DFT results

Crystal	System	Method	Remark	lg(k_f/s⁻¹) at 200 °C, site-normalised, unit coverages	lg(k_f/s⁻¹) at 300 °C, site-normalised, unit coverages	lg(k_f/s⁻¹) at 400 °C, site-normalised, unit coverages
reaction Ir(hfac)(CO)2* + O* → Ir(CO)2* + CF3C(O)2CHC(CF3)O* on Ir(211) precovered with 5.5 O per nm²	1.82 nm² cell, hfac: hexafluoroacetylacetonate	harmonic transition-state theory on RPBE//rev-vdW-DF2	the layer rearranges into a higher form than its reference, and a lower one may exist; the barrier may be too high, as the path starts above the reactants' lowest state; the search may have missed a lower arrangement of the layer; the barrier may be too low, as DFT didn't follow the whole path; DFT didn't follow the whole path; may be too fast, as any rise to the separated fragments isn't counted	0.2	2.6	4.2
the reaction AlCl* + H* → Al* + HCl* on Rh(100)	-	harmonic transition-state theory on optB88-vdW//rev-vdW-DF2	the same calculation in rev-vdW-DF2 missed its lab check on barriers; freeing the products takes more than this barrier; only an estimate, as no saddle converged; a reactant or product has no intact minimum	-6.7	-3.3	-0.8
the reaction Ru(PhEt)(chd)* + O* → Ru(cyclo[CH2CHCHCHCHCH])(PhEt)* + OH* on Ru(10-15) precovered with 5.9 O per nm²	1.69 nm² cell, PhEt: ethylbenzene, chd: 1,3-cyclohexadiene	harmonic transition-state theory on rev-vdW-DF2	this method missed its lab check on clean surfaces' barriers; a bond is so stretched that an adsorbate may be little more than its pieces; the layer rearranges into a higher form than its reference, and a lower one may exist; the barrier may be far too high, as the path may not begin at the reactant's lowest pose; the search may have missed a lower arrangement of the layer; a lower path, on which other bonds change too, may exist; only an estimate, as no saddle converged; may be too fast, as any rise to the separated fragments isn't counted	1.2	3.4	5.0